Simulation summary

HSE06 run on CaSb₂Br₂ (R3̄m) finished: calculated VBM–CBM gap = 1.96 eV
r²SCAN run on LiLa2Al3 (P63/mmc) finished: D_calc = 4.43 g cm⁻³, formation energy with respect to competing phases = 13 meV atom⁻¹, energy of cohesion = 3.78 eV per atom, Fermi-level density of states = 0.61 per eV per atom